[r2SCAN + Kubo-Greenwood on PBEsol geometries] TiSi2 (Cmcm, No. 63), random distribution of Si on the Ti sublattice, c = 12.1/100 per lattice site, or 36% relative to Ti sites only, static ions, directional average (remark: not checked against measurements; the lattice partly rebuilt itself on relaxing; not fully relaxed): residual (zero-temperature) resistivity = 147 micro-ohm cm, specific residual resistivity of the defects ρ0/c = 12 μΩ cm per % of sites